Computed values

Calculations on monoclinic CrP2O6 in C2/c, no. 15 with r2SCAN+U yield a 3d orbital population per Cr atom (occupied states) of 4.3, a chromium 3d band centre (filled states only, valence band top at zero) of -1.64 eV, a 3p orbital population per P atom (occupied states) of 0.9, a phosphorus 3p band centre (filled states only, valence band top at zero) of -7.92 eV, a 2p orbital population per O atom (occupied states) of 4.7 and an oxygen 2p band centre (filled states only, valence band top at zero) of -5.83 eV.